Si: the Si(001) surface with 3 P and 3 H added, and 2 Si removed, structure c1f987 by DFT-r2SCAN -> energy relative to the initial configuration -3.78 eV
tetragonal FeGe3La (space group I4mm) by DFT-PBE -> magnetization M 0.00 μB/atom
rhombohedral AgCoS2(10-14) surface (space group R3m), without spin polarization by r2SCAN+rVV10 (remark: may be polar) -> surface formation energy 0.73 J/m^2
rhombohedral AlMgO4Sc(11-20) surface (space group R3m) by DFT-r2SCAN -> surface formation energy 1.42 J/m^2
tetragonal BaGa4 (space group I4/mmm) by DFT-PBE -> theoretical Eg 0.00 eV
orthorhombic AlBa2Po5Y (space group Cmc21) by r2SCAN+rVV10 -> average volume per atom 37.9 Å3/atom
GeTa2Se2 (space group R3m) by r2SCAN+rVV10 -> magnetization M 0.00 μB/atom
monoclinic AuI4O12Rb (space group C2) by DFT-r2SCAN -> ΔEf -0.46 eV/atom